1. shorted MIM capacitor with a wurtzite Al0.67Sc0.33N(0001) dielectric and Pt(111) electrodes, 12 cation planes thick, ordered alloy with zigzag chains of the rarer cation, fcc Pt strained to fit the film, abrupt single-domain model, at the interface that the polarization points away from: r²SCAN+rVV10 (remark: not checked against measurements) areal number density of film N to electrode Pt contacts 10.9 per nm², shortest N(film)–Pt(electrode) distance 2.09 Å, average N–Pt contact length (N in the film, Pt in the electrode) 2.12 Å, areal number density of film Sc to electrode Pt contacts 14.5 per nm², shortest Sc(film)–Pt(electrode) distance 2.66 Å, average Sc–Pt contact length (Sc in the film, Pt in the electrode) 3.32 Å
2. gaseous MoMeF⁻, sextet, anion of: fluoro(methyl)molybdenum: ωB97X-D3(BJ) (remark: a ground state's spin is unsure) vibrational zero-point energy 0.930 eV, ω_min (harmonic) 74 cm⁻¹, ω_max (harmonic) 2998 cm⁻¹
3. Zn at the (11-23)[1-100] symmetric tilt grain boundary in hcp Ru, replacing Ru, 1.21 solute atoms per nm²: r²SCAN minimum Zn-Ru distance 2.66 Å, Bader-analysis charge state of the zinc solute (negative = electrons gained) 0.34 e, normal expansion relative to the clean grain boundary 0.00 Å
4. one Fe atom on free-standing graphene with a divacancy whose 4 rim atoms are replaced by O, where it lands, in a periodic sheet of 70 atoms: r²SCAN+rVV10 work function of the face carrying the atom 3.97 eV
5. gas-phase reaction MnCp(CO)2(thf) → MnCp(CO)2 + THF, thf: tetrahydrofuran: a collision-limit estimate on ωB97M-V//PBE0-D3(BJ) (remark: not checked against measurements; unsure, as CCSD(T) disagrees; a ground state's spin is unsure; at the collision or kT/h limit) upper limit of log10 k∞ (k∞ in s⁻¹) at 400 °C 13.1
6. a-InGaZnO4, Ga atom (neighbours O at 1.82, 1.82, 1.86 and 1.87 Å; nearest metal Zn at 3.05 Å; 2.47 Å from the defect) at interstitial H (charge +1; as a hydroxyl; nearest metals Ga at 2.5 Å, Zn at 2.5 Å, Zn at 2.5 Å, Zn at 2.6 Å and Ga at 3.0 Å): LAK ΔSCF on r²SCAN geometries (remark: not checked against measurements; a learned potential made the glass; without the cell's charged background, about 0.2 eV higher per unit of positive charge) Ga 2p XPS binding energy shift vs. the mean over Ga atoms in the defect-free film 0.35 eV
7. gaseous ReO2, name: rhenium dioxide: r²SCAN-D4//ωB97X-D3(BJ) (remark: the doublet is spin-contaminated, so the true gap may differ much) change in electronic energy from quartet to doublet 0.15 eV
8. CHC adlayer on Si-terminated TiSi2 (C54) (111), in-plane cell area 1.36 nm²: r²SCAN+rVV10//rev-vdW-DF2 (remark: not checked against measurements; the surface itself rearranges) ΔE_f per adsorbate at 4.4 nm^-2 vs. CH4(g) and H2(g), mean 3.29 eV, ΔE_f per adsorbate at 5.9 nm^-2 vs. CH4(g) and H2(g), mean 3.24 eV, ΔE_f per adsorbate at 7.3 nm^-2 vs. CH4(g) and H2(g), mean 3.34 eV, ΔE_f per adsorbate at 8.8 nm^-2 vs. CH4(g) and H2(g), mean 3.47 eV, ΔE_f per adsorbate at 11.7 nm^-2 vs. CH4(g) and H2(g), mean 3.69 eV
9. In-Ga-O in the amorphous phase (In:Ga at. ratio 3:1), O atom (bonded to 2 In and 1 Ga; 3.55 Å from the defect) at an O vacancy (charge 0; the missing O was bonded to 3 In; nearest metals In at 1.8 Å, In at 2.2 Å, In at 2.3 Å, In at 2.8 Å and Ga at 3.8 Å): LAK on r²SCAN geometries (remark: such values missed their lab check; a learned potential made the glass; the sign means little, as η is near 1) ¹⁷O C_Q 3.10 MHz
10. cubic zinc telluride, chromium interstitial defect (Cr_i), under the most favourable growth conditions for the dopant, Δμ_Cr = 0 eV relative to the elemental phase: r²SCAN+rVV10 with HSE06 band edges (remark: a lower state may be missing; the defect may not keep this charge in a larger cell; an unsure finite-size correction; not checked against measurements) defect formation energy at the valence band maximum (q = +3) 1.08 eV
11. bare W(110), reaction HfCp2Cl2 → C10H9Cl2Hf* + H* (by C-H scission; HfCp2Cl2 = dichlorobis(cyclopentadienyl)hafnium) at a full inhibitor layer of (dimethylamino)trimethylsilane (bound by SiMe3(NMe2) → SiC5H14N* + ½ H2; 2.0 per nm²), 1.48 nm² cell: r²SCAN+rVV10 (remark: not checked against measurements; the inhibitors move aside, over an unknown barrier; the top may be a constrained point on the way into the layer) E_TS relative to the separated reactants -0.01 eV, E_TS(inhibited) − E_TS(uninhibited), each at its best site 2.33 eV
12. OSG (SiCOH) with a Si-CH2-Si to Si-O-Si ratio of 1:3 (Si32C16O48H32 cell), one Ar atom, min.-energy site, 1 cell, d(center–nearest atom) = 2.8 Å in pristine glass, min. contact d(Ar···H) = 2.83 Å: r²SCAN on r²SCAN+rVV10 geometries (remark: not checked against measurements; the glass is a bond-switching model) ΔE_sol (free gas → dissolved state, negative if exothermic) -0.08 eV
13. ordered Hf0.5Zr0.5O2 [Pc, no. 7], vacancy–hydrogen defect pair (V_O–H_i), polar orthorhombic phase, Hf and Zr in alternate (001) planes, charge -1, on the O site with 2 Hf at 2.13 to 2.25 Å and 2 Zr at 2.13 to 2.26 Å, atom: Zr with 1 H at 2.08 Å and 6 O at 2.13 to 2.26 Å, 2.0 Å from the defect: HSE06 ΔSCF on r²SCAN geometries (remark: such values missed their lab check, which had only other elements) Zr 3d XPS chemical shift relative to the defect-free host -1.86 eV
14. gaseous CrOBr3⁻, triplet, anion of: tribromooxochromium: PBE0-D3(BJ)//ωB97X-D3(BJ) (remark: the singlet is spin-contaminated, so the true gap is probably about twice this) singlet energy relative to the triplet (without ZPE) 0.45 eV
15. one F atom replacing one O atom in amorphous In-Zn oxide (In:Zn atomic ratio 2:1), O site, original bond lengths 1.90 Å (Zn), 2.05 Å (In), 2.08 Å (In), Fermi energy at the CBM, relative to ½F2 and ½O2: DD-PBE0 (remark: a learned potential made the glass; not checked against measurements; one site in one model; the ion has left its site, so it's more like an interstitial near a neutral vacancy; includes a lasting rearrangement of the glass) formation energy of the defect in the -1 charge state 0.09 eV
16. amorphous In-Ga-Zn oxide (In:Ga:Zn = 4:2:3), O atom (of a hydroxyl; neighbours In at 2.08 Å (which has 6 O), In at 2.20 Å (5 O); H at 0.971 Å; 0.97 Å from the defect) at interstitial H (charge +1; as a hydroxyl; nearest metals Ga at 2.4 Å, Zn at 2.5 Å, In at 2.5 Å, Zn at 2.7 Å and In at 2.7 Å): r²SCAN (remark: not checked against measurements; a learned potential made the glass; without the cell's charged background, about 0.2 eV higher per unit of positive charge; with the core hole its sign may differ) initial-state oxygen 1s core-electron binding energy minus its mean value in the film without defects 0.78 eV, initial-state O 1s core-level binding energy shift relative to the same atom in the defect-free structure 1.17 eV